When a N_C center (next to 3 Nb and 3 Ti) in trigonal TiNb3Al2C2 (P3m1) (1 in 8) is calculated with PBE, the substitution energy E_sub is -1.27 eV.

When an As_S center in monoclinic Hf2ZrS2Se4 (Cm) (1 in 6) is calculated with r²SCAN+rVV10, the substitution energy E_sub is 2.71 eV.

We ran PBEsol on P substituting for O (site 1 of 2) in GeSiO4 (C2221) (1 in 16) and found that its substitution energy E_sub is 5.26 eV.

We ran TPSS on a Ge_Al center in monoclinic GaAl2Sb2As (Cm) (1 in 10) (remark: doubtful: it includes the strain energy of another functional's geometry) and found that its substitution energy E_sub is 1.04 eV.

When Ni substituting for Al (next to 10 Al and 3 Co) in Co2Al5 (P63/mmc) (1 in 20) is calculated with LDA (remark: doubtful: it includes the strain energy of another functional's geometry), the substitution energy E_sub is 0.71 eV.

When a Zn_Al center (next to 6 Al, 2 Cu and 4 Ni) in monoclinic NiCuAl2 (P2/m) (1 in 16) is calculated with PBE (remark: doubtful: it includes the strain energy of another functional's geometry), the substitution energy E_sub is 0.15 eV.

When Si substituting for As in zinc-blende AlAs (F-43m) (1 in 16) is calculated with PBE, the substitution energy E_sub is 2.03 eV.

We ran PET-OMat-S (machine-learned potential) on a Ru_Ni center in fluorite-type nickel disilicide (1 in 8) and found that its substitution energy E_sub is -0.18 eV.

When a Ga_Si center (next to 1 Pd, 3 Pt and 5 Ti) in orthorhombic Ti2PtPdSi2 (Pmn21) (1 in 8) is calculated with r2SCAN (remark: doubtful: it includes the strain energy of another functional's geometry), the substitution energy E_sub is 0.78 eV.

We ran PET-OMAD-S (machine-learned potential) on Ag substituting for Pt in Mo6PtAl (Pm-3) (1 in 4) and found that its substitution energy E_sub is 2.30 eV.

When P substituting for Si (site 1 of 2) in 4H-SiC (P63mc) (1 in 16) is calculated with r²SCAN+D3(BJ) (remark: doubtful: it includes the strain energy of another functional's geometry), the substitution energy E_sub is 2.32 eV.

We ran PET-OMat-S (machine-learned potential) on Sb substituting for Te in Ge4TeSe3 (R3m) (1 in 4) and found that its substitution energy E_sub is 0.60 eV.

When an As_Ge center (site 1 of 2) in 4H-germanium (P63/mmc) (1 in 32) is calculated with PBEsol (remark: doubtful), the substitution energy E_sub is 0.34 eV.

We ran r²SCAN+rVV10 on an In_Cd center in chalcopyrite cadmium silicon arsenide (1 in 8) (remark: doubtful: it includes the strain energy of another functional's geometry) and found that its substitution energy E_sub is 0.81 eV.

When an Au_Cu center in face-centered cubic copper (1 in 27) is calculated with PBE, the substitution energy E_sub is -0.05 eV.

When a Pb_As center (8-fold site) in tetragonal Hf2SiAs3 (P-4m2) (1 in 12) is calculated with revTPSS (remark: doubtful: it includes the strain energy of another functional's geometry), the substitution energy E_sub is 2.49 eV.

When a Sn_Ga center (site 2 of 2) in orthorhombic ordered In0.2Ga0.4Al0.4As (Imm2) (1 in 6) is calculated with PBEsol (remark: doubtful: it includes the strain energy of another functional's geometry), the substitution energy E_sub is 1.23 eV.

We ran PET-OMat-S (machine-learned potential) on a Cu_Pt center in monoclinic MnPt2Ni9 (P2/m) (1 in 4) and found that its substitution energy E_sub is 0.40 eV.

When a Sb_Sn center (site 1 of 2) in triclinic ordered Na0.5Li0.5Sn2As2 (P-1) (1 in 12) is calculated with PET-OMat-S (machine-learned potential), the substitution energy E_sub is 0.11 eV.

When Ge substituting for P in PAsO4 (Pnma) (1 in 8) is calculated with PBE+D3(BJ), the substitution energy E_sub is 4.40 eV.

When a Ga_Al center (4-fold site) in θ-alumina (1 in 12) is calculated with PET-OMat-S (machine-learned potential), the substitution energy E_sub is 2.95 eV.

When Se substituting for Br in Be2YN2Br (P-6m2) (1 in 4) is calculated with PET-OMat-S (machine-learned potential), the substitution energy E_sub is 0.72 eV.

We ran PBEsol on a Mn_Ni center in tetragonal Ni2TlS2 (I4/mmm) (1 in 10) and found that its substitution energy E_sub is -0.57 eV.

When an Au_Ni center in tetragonal NiCo2S4 (nickel cobalt sulfide) (I41/amd) (1 in 4) is calculated with SevenNet-l3i5 (machine-learned potential), the substitution energy E_sub is 0.79 eV.

We ran MACE-MPA-0 (machine-learned potential) on a Be_B center in tetragonal ScBS3 (I-4m2) (1 in 5) and found that its substitution energy E_sub is -1.46 eV.

When an As_Se center in rock-salt magnesium selenide (1 in 16) is calculated with PBE+D3(BJ) (remark: doubtful: it includes the strain energy of another functional's geometry), the substitution energy E_sub is 2.57 eV.

When a B_Si center (site 1 of 5) in trigonal SnSi5C6 (P3m1) (1 in 15) is calculated with PBE, the substitution energy E_sub is 1.92 eV.

We ran PBEsol on a Bi_Ta center in trigonal TaW2MoN4 (P-3m1) (1 in 4) and found that its substitution energy E_sub is 6.68 eV.

We ran PBEsol on a Bi_Ti center (site 1 of 2) in orthorhombic Ti3VO8 (Cmmm) (1 in 6) and found that its substitution energy E_sub is 6.45 eV.

When a Si_As center in CuPt-type GaAs0.5Sb0.5 (1 in 7) is calculated with PBE (remark: doubtful: it includes the strain energy of another functional's geometry), the substitution energy E_sub is 0.94 eV.

We ran LDA on O substituting for N in Ta2CN (Pmma) (1 in 8) and found that its substitution energy E_sub is -1.35 eV.

We ran MACE-MPA-0 (machine-learned potential) on a Hf_Zr center in AlB2-type zirconium diboride (1 in 8) and found that its substitution energy E_sub is -0.09 eV.